[r2SCAN+rVV10 with HSE06 band edges] Fm-3m LiBr(110) on Cmce BaSiN2(010), lattice match 2: valence offset (film less substrate) = -2.33 eV, conduction offset (film less substrate) = -0.336 eV
[r2SCAN+rVV10 with HSE06 band edges] P-31m Li2ZrF6(10-11) on Pnna BiTaO4(110): valence offset (film less substrate) = -2.52 eV, conduction offset (film less substrate) = 2.25 eV
[r2SCAN+rVV10 with HSE06 band edges] Fm-3m CdF2(110) on P21/c LaTaO4(100): valence offset (film less substrate) = -1.84 eV, conduction offset (film less substrate) = -1.61 eV
[r2SCAN+rVV10 with HSE06 band edges] R-3m GeSb2Te4(0001) on R-3c Al2O3(0001): valence offset (film less substrate) = 2.41 eV, conduction offset (film less substrate) = -5.56 eV